Simulation summary

YScInN₃ (I4mm), neutral Sc-on-Y antisite defect (Sc(Y)), 30-atom cell by DFT-PBEsol → average outward breathing displacement of the defect's nearest neighbours -0.068 Å, largest atomic shift in the host crystal 0.088 Å
Ge₁₁Si (P1), neutral Ge vacancy defect (Vac(Ge)) (site 3 of 11), 24-atom cell by DFT-PBE → average outward breathing displacement of the defect's nearest neighbours -0.120 Å, largest atomic shift in the host crystal 0.438 Å